crystal & space group & system & theory & remark & result \\
\hline
PdBaAs & P-6m2, hexagonal & - & DFT-r2SCAN & - & density of states within about 0.2 eV of the Fermi level 0.568 states/eV per atom; mean Fermi velocity 4.856 10⁵ m/s \\
Sr2AgAl & P21/m & (010) surface, 9.3 Å film & DFT-HSE06 & - & density of states within about 0.2 eV of the Fermi level 0.575 states/eV per atom \\
Cu4Ti3Si2(10-10) slab & P-62m, hexagonal & 5.2 Å film & AM05 & - & density of states within about 0.2 eV of the Fermi level 0.928 states/eV per atom \\
HfCrSi & Pnma & (010) surface, 6.8 Å film & DFT-HSE06 & - & density of states within about 0.2 eV of the Fermi level 0.373 states/eV per atom \\
NiTeS2(11-20) slab & R-3m, rhombohedral & 5.1 Å film & DFT-HSE06 & - & density of states within about 0.2 eV of the Fermi level 0.358 states/eV per atom \\
SrCuZn3 & Cmcm & - & DFT-PBEsol & - & density of states within about 0.2 eV of the Fermi level 0.587 states/eV per atom; shear modulus (Hill average) 15.53 GPa; Young's modulus (Hill average) 42.91 GPa; Poisson's ratio (Hill average) 0.381; longitudinal speed of sound in a polycrystal 3.644 km/s; transverse speed of sound in a polycrystal 1.597 km/s \\
AuNb8(100) slab & I4/mmm, tetragonal & 4.8 Å film & DFT-r2SCAN & - & density of states within about 0.2 eV of the Fermi level 0.804 states/eV per atom \\
In3Yb & - & (111)-cut slab, about 8 Å thick, with Pb for the outermost In & DFT-r2SCAN & doubtful & density of states within about 0.2 eV of the Fermi level 1.023 states/eV per atom \\
AuCu3-type Tl3Y(111) slab & Pm-3m, cubic & 8.1 Å film & DFT-r2SCAN & doubtful & density of states within about 0.2 eV of the Fermi level 0.637 states/eV per atom \\
Al3AgMn2(110) slab & P4/mmm, tetragonal & 7.8 Å film & DFT-HSE06 & doubtful & density of states within about 0.2 eV of the Fermi level 0.340 states/eV per atom \\
Hf2ZrCoCu2Al3 & Amm2 & (110) surface, 5.6 Å film & DFT-HSE06 & - & density of states within about 0.2 eV of the Fermi level 0.477 states/eV per atom \\
Ti3FeRh2 & P4/mmm & (101) surface, 11.2 Å film & optB88-vdW & - & density of states within about 0.2 eV of the Fermi level 0.852 states/eV per atom \\